{"compound": "Si-doped tetragonal ZrO2 (P42/nmc) with 6.25% of the cation sites substituted", "system": "film constrained in plane to the (111) net of the polar phase, biaxially strained by +3%, own lowest-energy orientation, alloy modeled by one Zr30Si2O64 SQS", "method": "r2SCAN+rVV10", "remark": "the tetragonal cell is distorted, and is tetragonal only on average", "effective coordination number of silicon": 4.0, "average bond length of Si [Å]": 1.665, "effective coordination number of zirconium": 6.3, "average bond length of Zr [Å]": 2.141, "effective coordination number of oxygen": 2.9, "average bond length of O [Å]": 2.080}
{"compound": "α-quartz SiO2(0001) (9.7 geminal silanols per nm²) with adsorbed HI", "system": "undissociated, 0.70 molecules/nm²", "method": "r2SCAN+rVV10", "net Bader charge of the adsorbate [e]": 0.02, "adsorption-induced change in vacuum level, ΔE_vac [eV]": 0.03}
{"compound": "hexafluorobutadiene adsorbed on hydroxylated bixbyite Y2O3(111), with 3.1 bridging OH per nm²", "system": "undissociated, 0.52 molecules/nm²", "method": "rev-vdW-DF2//r2SCAN+rVV10", "remark": "not checked against measurements; at best metastable, as a reacted form is lower in r2SCAN+rVV10", "E_ad (negative values indicate attraction to the surface) [eV]": -1.82}
{"compound": "polar tetragonal (P4mm) PbTiO3(001) slab between the (001) faces of two short-circuited platinum electrodes", "system": "17 cation planes thick, ending in PbO, fcc Pt strained to fit the film, abrupt single-domain model, with Sr in place of all the outermost cations at its top interface, polarized toward the top interface, at the interface that the polarization points toward", "method": "r2SCAN+rVV10", "remark": "not checked against measurements", "distance between the film's outermost cation plane and the first electrode plane [Å]": 2.89, "rumpling of the electrode's first atomic plane [Å]": 0.13, "Bader charge per unit area of the electrode half nearer the interface [e/nm²]": -2.77, "average Bader charge of the film's outermost O atoms [e]": -1.24, "largest outward offset of the film's O from its terminal cation layer [Å]": -0.26}
{"compound": "amorphous InZnO_x (In/Zn = 1/2)", "system": "Zn atom (bonded to 4 O; 2.96 Å from the defect) at an O vacancy holding two H (charge +2; as one H on metal and a hydroxyl; the missing O was bonded to 2 In and 2 Zn; nearest metals Zn at 1.9 Å, In at 2.0 Å, In at 2.3 Å, Zn at 3.0 Å and Zn at 3.5 Å)", "method": "DFT-r2SCAN", "remark": "such values missed their lab check; a learned potential made the glass; the sign means little, as η is near 1", "C_Q(⁶⁷Zn) [MHz]": -26.3, "asymmetry parameter η of the electric field gradient tensor": 0.92}
{"compound": "solution reaction H2O2 + Sn(OH)3(OSn(OH)3) → Sn(OH)3(OOH) + Sn(OH)4 (solvent: water)", "system": "1 M undissociated species in pure water, implicit solvent only", "method": "ωB97M-V/C-PCM//B3LYP-D4", "remark": "checked against only a few measurements", "reaction Gibbs energy Δ_rG at 25 °C [kJ mol⁻¹]": 11.3}
{"compound": "amorphous InGaZnO4", "system": "O atom (bonded to 1 In, 1 Ga and 2 Zn; to 1 In, 2 Ga and 1 Zn without the defect; 3.55 Å from the defect) at interstitial H (charge +1; as a hydroxyl; nearest metals Ga at 2.5 Å, In at 2.6 Å, In at 2.7 Å, In at 2.9 Å and Ga at 2.9 Å)", "method": "DFT-r2SCAN", "remark": "not checked against measurements; a learned potential made the glass; includes a lasting rearrangement of the glass; without the cell's charged background, about 0.2 eV higher per unit of positive charge; with the core hole its sign may differ", "ΔE_B(O 1s, initial state) with respect to the pristine-film O average [eV]": -0.32, "initial-state O 1s core-level shift (CLS) from the same atom's binding energy in the pristine structure [eV]": -0.08}
{"compound": "reaction BHBr2(g) + e⁻ → BBr2⁻(g) + H(g)", "method": "PBE0-D3(BJ)//ωB97X-D3(BJ)", "remark": "not checked against measurements", "thermodynamic threshold energy at 0 K [eV]": 2.77}
{"compound": "initially bare rutile SnO2(110), after replacing 1.6 O per nm² by 2 Cl each", "system": "reaction O(surface) + Cl2(g) → 2 Cl(surface) + 1/2 O2(g), 1.29 nm² cell", "method": "r2SCAN+rVV10", "remark": "not checked against measurements; sensitive to the slab's thickness", "mean reaction energy between zero coverage and this coverage [eV]": -1.79}
{"compound": "the gas-phase dissociative electron attachment e⁻ + SbOF → SbO + F⁻", "method": "ωB97M-V//ωB97X-D3(BJ)", "remark": "not checked against measurements", "thermodynamic threshold energy at 0 K [eV]": 1.32}
{"compound": "Ir/1H-MoS2 free-standing monolayer with two adjacent top-face S monovacancies (one Ir atom)", "method": "r2SCAN+rVV10", "remark": "this method missed its lab check; the highest hop lies on one face, not in the crossing", "saddle-point energy for permeation relative to the free atom [eV]": -2.15, "energy of the penetration transition state referenced to bulk Ir [eV]": 5.43, "transition-state energy of through-layer migration, adatom on the pristine layer as reference [eV]": 1.05}
{"compound": "Ce-doped m-HfO2 (P21/c), 6.25 cat% Ce", "system": "film constrained in plane to the (111) net of the polar phase, biaxially strained by 0%, own lowest-energy orientation, alloy modeled by one Hf30Ce2O64 SQS", "method": "DFT-r2SCAN", "remark": "not checked against measurements; the monoclinic phase is strongly distorted", "mean static relative permittivity at constant strain": 29.5, "ε_zz(0) at fixed strain, z along the film normal, long axis ≈55° and twofold axis ≈55° from z, z within its acute angle": 23.3, "mean high-frequency relative permittivity": 4.67, "lowest principal static dielectric constant at constant strain": 16.7, "median principal value of the static relative permittivity tensor, constant strain": 25.0, "largest principal static dielectric constant at fixed strain": 46.8}
{"compound": "β-Si3N4(0001) with 6.0 NH2/nm² and 6.0 NH/nm²", "system": "band of the Si-N stretch of NH2 bonded to Si (mixed with the motion of the slab's own bonds; 2 modes per cell) at the reacting site before the step N-H* + SiMe3(NMe2) → N-SiMe2(NMe2)* + CH4, cell area 1.5 nm²", "method": "r2SCAN+rVV10", "mean bond distance of the stretching bonds [Å]": 1.728, "Cartesian spring constant between the bonded atoms along the internuclear axis [eV/Å²]": 20.2, "contrib. of named motion to band [%]": 69}
{"compound": "amorphous GaZnO_x (Ga/Zn = 1/5)", "system": "O atom (neighbours Zn at 1.91 Å (which has 3 O), Zn at 1.94 Å (3 O), Zn at 1.95 Å (5 O), Zn at 1.95 Å (4 O); 2.49 Å from the defect) at an O vacancy holding one H (charge -1; as H on metal; the missing O was bonded to 4 Zn; nearest metals Zn at 1.4 Å, Zn at 1.6 Å, Zn at 1.8 Å, Zn at 2.2 Å and Zn at 3.6 Å)", "method": "r2SCAN ΔSCF", "remark": "not checked against measurements; a learned potential made the glass; metals trap two of the electrons, and in HSE06 such forms are almost never as stable as charge +1; without the cell's charged background, about 0.2 eV higher per unit of positive charge", "O 1s binding energy relative to the average for oxygen in the defect-free film [eV]": -0.29}
{"compound": "amorphous phase of In-Ga-Zn-O with 2:2:1 cation stoichiometry", "system": "O atom (bonded to 1 In, 2 Ga and 1 Zn at 1.90 to 2.13 Å), defect-free, melt-quenched sample 8", "method": "DFT-r2SCAN", "remark": "such values missed their lab check; a learned potential made the glass", "C_Q (e²qQ/h) of ¹⁷O [MHz]": 2.13, "asymmetry parameter η of the electric field gradient tensor": 0.55}
{"compound": "SiO2 film on the Si(110) substrate", "system": "O atom (bonded to 2 Si at 1.61 to 1.64 Å with an angle of 137°; 2.6 Å from the defect's centre; 5.4 Å into the amorphous SiO2 from the interface) at an O vacancy (charge 0; 4.7 Å into the amorphous SiO2 from the interface) in a stack", "method": "r2SCAN ΔSCF on HSE06 geometries", "remark": "atoms' shifts narrowly missed their lab check; one small model of the interface", "XPS binding-energy shift of O 1s from the same atom's defect-free value [eV]": -0.31}
{"compound": "CH2C(C)CH on Mo(111)", "method": "r2SCAN+rVV10//rev-vdW-DF2", "remark": "the same calculation in rev-vdW-DF2 missed its lab check", "formation energy with CH4(g) and H2(g) as reference states [eV]": 3.37}
{"compound": "amorphous GaZnO_x (Ga/Zn = 1/1)", "system": "O vacancy holding one H (charge 0; as H on metal; the missing O was bonded to 2 Ga and 1 Zn; nearest metals Ga at 1.8 Å, Ga at 2.0 Å, Zn at 2.4 Å, Ga at 3.6 Å and Ga at 3.7 Å)", "method": "HSE06 on r2SCAN geometries", "remark": "not checked against measurements; a learned potential made the glass; this form is never the stable one in HSE06", "second-moment width √M_2 of the full In, Ga and H ESR hyperfine envelope [mT]": 16.4, "rms EPR linewidth ΔB_rms (whole pattern, In, Ga and H hyperfine structure, top-contributing nucleus left out) [mT]": 6.8, "participation ratio P of the spin distribution (~160-atom cell, whole cell = 1)": 0.035}
{"compound": "addition MoO2Cl2(g) + HI(g) → MoO(OH)Cl2I(g)", "method": "transition-state theory with Eckart tunneling on PW6B95-D3(BJ)//ωB97X-D3(BJ)", "remark": "not checked against measurements; may be far slower at low pressure", "log10 k_HPL at 100 °C (k in cm³/molecule/s)": -22.0, "log10 k_HPL at 200 °C (k in cm³/molecule/s)": -20.3, "log10 k_HPL at 300 °C (k in cm³/molecule/s)": -19.1, "log10 k_HPL at 400 °C (k in cm³/molecule/s)": -18.2}
{"compound": "ZrSiO4", "space_group": "I41/amd", "system": "Br on O's site", "method": "r2SCAN with HSE06 band edges", "remark": "the host's gap may be too narrow; the carriers probably lie mostly on the host's atoms; this method missed its lab check", "transition level (+1/−1) above E_v [eV]": 4.86, "transition level (+1/−1) below E_c [eV]": 1.59}
{"compound": "Al–acac bond breaking (Al(acac)I* → AlI* + acac*) on the Al/Co-terminated CoAl(110) slab", "system": "acac: acetylacetonate", "method": "harmonic transition-state theory on r2SCAN+rVV10//rev-vdW-DF2", "remark": "the same calculation in rev-vdW-DF2 missed its lab check on barriers; the saddle has no imaginary mode on a rigid slab; DFT didn't follow the whole path; the slab's lower magnetic state isn't used", "log10 of the reverse rate constant in s⁻¹ at 300 °C, per site at unit coverages": 9.0}
{"compound": "the gas-phase dissociative electron attachment e⁻ + SH(OEt) → S(OEt)⁻ + H", "method": "B2GP-PLYP-D3(BJ)//ωB97X-D3(BJ)", "remark": "not checked against measurements", "thermodynamic threshold energy at 0 K [eV]": 1.55}
{"compound": "monoclinic HfO2", "space_group": "P21/c", "system": "Te on O's site, in its lowest form at each charge", "method": "DFT-HSE06", "remark": "not checked against measurements", "ε(+2/0) − E_VBM at ΔV/V = -1.5% (hydrostatic) [eV]": 2.890, "ε(+2/0) − E_VBM at ΔV/V = +1.5% (hydrostatic) [eV]": 2.918, "thermodynamic transition level ε(+2/0) relative to the valence band maximum under -2% biaxial strain in the (001) plane [eV]": 3.047, "thermodynamic transition level ε(+2/0) relative to the valence band maximum under +2% biaxial strain in the (001) plane [eV]": 2.822, "ε(+2/0) − E_VBM under [100] uniaxial stress at -1% strain [eV]": 2.903, "ε(+2/0) − E_VBM under [100] uniaxial stress at +1% strain [eV]": 2.895}
{"compound": "lone iridium adatom at a B step on Ir(111) whose edge has silver in every second site", "method": "transition-state theory on RPBE with r2SCAN+rVV10's prefactor", "remark": "the same calculation in r2SCAN+rVV10 missed its lab check on barriers; the adatom is metastable, as it's lower once it enters or rearranges the surface; the added element's arrangement is assumed", "edge-diffusion jump rate per path along the base of the step at 25 °C [s⁻¹]": 4200, "edge-diffusion jump rate per path along the base of the step at 100 °C [s⁻¹]": 230000, "edge-diffusion jump rate per path along the base of the step at 250 °C [s⁻¹]": 2.2e+07, "edge-diffusion jump rate per path along the base of the step at 400 °C [s⁻¹]": 2.7e+08}
{"compound": "amorphous phase of In-Ga-Zn-O with 1:2:1 cation stoichiometry", "system": "O atom (bonded to 1 In, 2 Ga and 1 Zn at 1.88 to 2.28 Å), defect-free, melt-quenched sample 3", "method": "DFT-r2SCAN", "remark": "such values missed their lab check; a learned potential made the glass", "C_Q (e²qQ/h) of ¹⁷O [MHz]": 1.25, "asymmetry parameter η of the electric field gradient tensor": 0.61}
{"compound": "hydroxylated α-Al2O3(0001), with 15.3 bridging OH per nm²", "system": "I atom (in H2ISi; bonded to Si; accepting an H bond from O) of the adsorbed product of the step O-H* + SiH2I2 → O-SiH2I* + HI, coverage 0.73 per nm²", "method": "PBEsol ΔSCF on r2SCAN+rVV10 geometries", "remark": "not checked against measurements; the product may have lower forms", "chemical shift ΔE_b of the iodine 3d5/2 binding energy relative to iodine bonded to silicon in SiH2I2 vapour [eV]": -2.33}
{"compound": "t-ZrO2 (space group P42/nmc) co-doped with 12.5% Gd and 6.25% Ge on cation sites plus 3.12% compensating V_O per O site", "system": "fully relaxed Zr26Gd4Ge2O62 supercell, one special quasi-random structure", "method": "DFT (LDA)", "remark": "not checked against measurements", "mean high-frequency relative permittivity": 5.33}
{"compound": "5-atom Ru nanocluster on a single-layer 1T-PtSe2 nanosheet", "system": "prior to any reaction with the substrate", "method": "r2SCAN+rVV10", "remark": "this method missed its lab check; rests on an intact structure that is metastable against reacting with the surface; the flat form isn't level", "energy of the heaped or upright form less the flat-lying form [eV]": -0.78}
{"compound": "the reaction Al(CH3)2* + ScCl3* → Al(CH3)2Cl* + ScCl2* on Al/Sc-terminated Al3Sc(111)", "method": "rev-vdW-DF2", "remark": "the saddle is only one stage's, and another may be higher; DFT didn't follow the whole path", "transition-state Sc–Cl bond length for the bond being broken [Å]": 4.14, "Al···Cl distance in the TS geometry (bond making) [Å]": 2.21, "magnitude of the imaginary frequency at the transition state in the rigid-slab approximation [cm⁻¹]": 40, "total net Bader charge of the adsorbed species in the TS geometry [e]": -0.43, "zero-point vibrational energy correction to the forward reaction barrier [eV]": -0.02}
{"compound": "first intermediate in the aqueous cleavage of the Si-O bond of Si(OH)F2-OSi(OH)3 (a cluster model of SiO2) by HF with H3O⁺", "system": "3 further explicit waters, etchant at 1 mol/L, its parts already together, associative path; at this point: adduct", "method": "ωB97M-V/SMD//B3LYP-D4", "Si-O Wiberg bond order (bond to the leaving group)": 0.67, "intrinsic atomic orbital (IAO) charge on the Si center [e]": 2.02, "IAO charge on the leaving O [e]": -1.02}
{"compound": "one Ir atom on free-standing monolayer 1H-MoSe2 with a vacancy of one Mo and all its six Se neighbours", "system": "where it lands, in a periodic sheet of 74 atoms", "method": "HSE06+rVV10 on r2SCAN+rVV10 geometries", "E_HOMO − E_vac (atom side) [eV]": -5.68, "absolute LUMO level on the vacuum scale, atom side [eV]": -4.90}
{"compound": "MgAgAs-type AuPbY", "method": "r2SCAN + Boltzmann transport with electron-phonon scattering", "remark": "this method missed its lab check on Hall coefficients for a constant mean free path; it has a gap, or nearly one, in some functional, so may be no metal; may not be converged; the functionals disagree on the Hall coefficient's sign", "low-field Hall coefficient R_0 at T = 295 K [×10⁻¹⁰ m³/C]": -547000, "Hall mobility limited by electron-phonon scattering at T = 295 K [cm² V⁻¹ s⁻¹]": 320000}